First-principles data

According to optB88-vdW//rev-vdW-DF2, CF3CHO adsorbed on Ir(211) (remark: the same calculation in rev-vdW-DF2 missed its lab check on binding energies) has a ΔG_ads (harmonic approximation, 200 °C, 10 Pa) of -0.53 eV, a ΔG_ads (harmonic approximation, 300 °C, 10 Pa) of -0.25 eV and a ΔG_ads (harmonic approximation, 400 °C, 10 Pa) of 0.03 eV.
At the PBEsol level, HfO2:Ba (Pca2₁, 3.12% cation-site substitution, 1.56% of O sites vacant for charge balance) ((111) film at 0% biaxial strain, one quasi-random Hf31BaO63 cell, single domain, axis 1 the long one and 3 along the polarization as counted from fluorite) (remark: not checked against measurements) shows a stiffness matrix element C11 of 370 GPa, a stiffness matrix element C22 of 362 GPa, a stiffness matrix element C33 of 364 GPa, a stiffness matrix element C23 of 120 GPa, a stiffness matrix element C13 of 112 GPa and a stiffness matrix element C12 of 140 GPa.
At the HSE06-D3(BJ)//r2SCAN+rVV10 level, the reaction Mo(NtBu)2(NMe2)2 → Mo(NtBu)2(NMe2)* + NMe2* (with further changes of bonds; Mo(NtBu)2(NMe2)2 = bis(tert-butylimido)bis(dimethylamido)molybdenum) on Cu2O(100) with 5.6×10¹⁴ cm⁻² bridging OH (copper native oxide model) (1.43 nm² cell) (remark: not checked against measurements; other bonds change too) shows an energy change from isolated reactants to adsorbed products, surface annealed of -1.89 eV.
According to ωB97M-V//r2SCAN+rVV10, the reaction C11H19O2* + H2 → Hthd + H* at a full inhibitor layer of 2,2,6,6-tetramethyl-3,5-heptanedione (enol) (bound by Hthd + OH* → C11H19O2* + H2O; 1.4 per nm²) on amorphous SiO2 with 4.1 OH per nm² (1.45 nm² cell) (remark: r2SCAN+rVV10 missed its lab check on layers' densities and losses; one patch of a glass that a learned potential made; the reference surface relaxed to a lower form; the slab has a lower form) has an activation energy from the adsorbed state of 2.16 eV, a ΔE‡ relative to the separated reactants of 2.05 eV, a reaction energy before product desorption, relative to the separated reactants of 0.61 eV, a net reaction energy with reactants and products at infinite separation of 1.62 eV and a desorption energy of the gaseous by-product of 1.01 eV.
According to LAK ΔSCF on r2SCAN geometries, an In atom (neighbours O at 2.05, 2.10 and 2.20 Å; H at 1.79 and 1.99 Å; nearest metal Zn at 3.08 Å; 1.58 Å from the defect) at an O vacancy holding two H (charge 0; as two H on metals; the missing O was bonded to 2 In, 1 Ga and 1 Zn; nearest metals In at 1.6 Å, Ga at 1.8 Å, Zn at 2.7 Å, In at 3.3 Å and Ga at 3.8 Å) in a-InGaZnO (In:Ga:Zn = 1:3:2) (remark: not checked against measurements; a learned potential made the glass; the structure isn't a minimum in HSE06; includes a lasting rearrangement of the glass) has an In 3d BE shift vs. mean In BE of the defect-free film of 0.22 eV.
At the one-shot HSE06 on r2SCAN+rVV10 orbitals and geometries level, a t-Hf0.5Zr0.5O2 (001) slab in vacuum (P42/nmc, 6 cation layers) (indexed on a 3.6 × 3.6 × 5.2 Å cell, Hf and Zr in alternate planes, at -3% biaxial strain, bare) (remark: not checked against measurements; the k-mesh can miss a band edge) shows an ionisation energy (mean of both faces) of 8.78 eV, an electron affinity averaged over both surfaces of 3.18 eV and a computed Eg (counting any surface states) of 5.61 eV.
At the HSE06 on r2SCAN geometries level, an O atom (bonded to 2 In, 1 Ga and 1 Zn; 3.55 Å from the defect) at interstitial H (charge -1; as H on metal; nearest metals Ga at 1.6 Å, Zn at 1.8 Å, Ga at 2.9 Å, In at 3.0 Å and Ga at 3.2 Å) in InGaZnO4 (amorphous) (remark: such values missed their lab check; a learned potential made the glass; usually not the lowest form at this charge) shows a C_Q(¹⁷O) of -4.36 MHz.
At the r2SCAN level, Ga on W's site in WO3 (space group P21/c) shows a number of unpaired electrons (q = +2) of 1, a number of unpaired electrons (q = +1) of 0.0, a number of unpaired electrons (q = 0) of 1, a number of unpaired electrons (q = -1) of 0.0 and a number of unpaired electrons (q = -3) of 0.0.
At the DD-r2SCAN + one-dimensional multiphonon theory with HSE06 coupling level, Fe_Al in α-aluminium oxide (space group R-3c, #167) (net spin 2 μB at charge +1 and 3 μB at charge 0, in a metastable form at charge 0) (remark: a lower electronic state was found; such values missed their lab check badly, and real capture can be far faster) shows a direct multiphonon-emission cross section for valence-band hole capture at 300 K, q = 0 of 3.7e-19 cm².
At the r2SCAN on r2SCAN+rVV10 geometries level, a surface O atom (bonded to H and 3 Y; 0.2 Å above the adsorbate-free surface's top heavy atom) beside reacted acetic acid (split into C2H3O2 (on Y) and H (on O)) on bixbyite Y2O3 exposing an adsorbate-free (111) plane (coverage 0.52 per nm²) (remark: other products may be lower) shows an atoms-in-molecules (AIM) charge on O in the ground state of -1.42 e and a Bader charge on O in the core-hole state, including the charge of the hole of -0.89 e.
At the PBEsol level, the Σ11 (995)/(-3 -3 13)[1-10] asymmetric tilt grain boundary in diamond-cubic Si (remark: from thin grains and few k-points, so it can be tenths of an eV off) shows a computed E_gap of 0.59 eV.
At the CCSD(T)//ωB97X-D3(BJ) level, the reaction ZnHF(g) + e⁻ → ZnH(g) + F⁻(g) (remark: not checked against measurements) shows a thermodynamic threshold energy at 0 K of 2.25 eV.
According to PBEsol on r2SCAN geometries, solute Au atoms in cobalt disilicide (space group Fm-3m, #225) (rich limits set by the pure elements or spontaneous vacancies, ignoring other compounds) (remark: the same calculation in r2SCAN missed its lab check; this route is in doubt) has a Co-rich equilibrium activation enthalpy of diffusion via V_Si, with its most stable site as the zero of energy of 2.37 eV and an activation energy for Si-vacancy-mediated diffusion at equilibrium under Si-rich conditions, referenced to the most stable site of 5.15 eV.
According to r2SCAN on r2SCAN+rVV10 geometries, a surface Mo atom (bonded to 2 O and 10 Mo, and to O of the adsorbate; 1.1 Å below the adsorbate-free surface's top heavy atom) beside intact adsorbed EtCOOH on Mo(110) slab with a p(2×1) array of O adatoms in threefold-coordinated hollows (½ monolayer) (coverage 0.89 per nm²) has an atoms-in-molecules (AIM) charge on Mo in the ground state of 0.76 e and a Bader charge on Mo in the core-hole state, including the charge of the hole of 0.30 e.
According to scalar-relativistic r2SCAN, an isolated pair of neutral Ar and In atoms (lowest electronic state found, head-on collision, by centre-of-mass energy) (remark: not checked against measurements) has a distance of closest approach at 1000 eV of 0.588 Å and a distance of closest approach at 3000 eV of 0.3971 Å.
At the HISS level, V_O + 2 F near the a-SiO2/a-InGaZnO4 interface (1.3 Å into the amorphous InGaZnO4 from interface 1) (remark: one site in one model; shallow levels aren't counted) shows a charge state stable throughout the band gap of amorphous InGaZnO4 of 0.00 e.